Simulation summary

crystal; space group; functional; D_calc [g/cm^3]; ΔE vs. competing phases [meV atom⁻¹]; E_coh [eV atom⁻¹]; Fermi-level density of states [per eV per atom]
Ni₂Sb₂Se₅; P2₁/m; r²SCAN+rVV10; 6.49; 59; 3.49; 0.39
Nb₁₂MoSn₃; Pmmm; r2SCAN meta-GGA; 8.85; -5; 5.98; 0.82
NaLaV2O6; Fm-3m; r2SCAN meta-GGA; 5.46; 37; 6.04; 0.22
ScMnInBi₃; P4/nmm; r²SCAN+rVV10; 9.38; 150; 3.16; 0.55